First-principles data

When interstitial H near the Si(001)/Al2O3 interface (0.0 Å into the amorphous Al2O3 from interface 2, the lower (001) face of Si against Al2O3, bonded to 1 Si at charge +1, bonded to 1 Si at charge -1) is calculated with TASK (remark: one site in one model; its rebonding leaves an atom further out short of a bond; the same calculation in HSE06 missed its lab check), the U_eff = E(q+1) + E(q−1) − 2E(q) at q = 0 is -1.77 eV.

When the Sn atom at the [1-210]-axis symmetric tilt grain boundary on the (10-13) plane of hcp Ru (areal solute density 1/0.67 nm⁻²) is calculated with DFT (r2SCAN) (remark: this method missed its lab check), the segregation energy at the most stable site, relative to a substitutional site in bulk Ru (negative = favorable segregation) is -0.82 eV.

We ran DFT (r2SCAN) on O diffusion along the coincidence interface of Cu(111) with N-terminated wurtzite AlN(000-1) (surface cell ratio 13:9, misorientation 13.9°, ε1 = -2.2% and ε2 = -2.2% in AlN) (remark: this method missed its lab check; an idealized interface; some host atoms leave their sites in the lowest form; the cell's two interfaces act on each other across the thin layer) and found that its E_seg relative to the most stable bulk Cu site (negative = bound) is -0.96 eV.

We ran rev-vdW-DF2 on AlCl3(ads) on (Al,Co)-terminated CoAl(110) with CH2CHCH2(ads) already present at 3.3 nm⁻² (surface cell area 0.91 nm²) and found that its Bader net charge Q_ads is -0.19 e, its work function shift upon adsorption is 1.10 eV and its highest harmonic vibrational frequency of the adsorbate is 431 cm-1.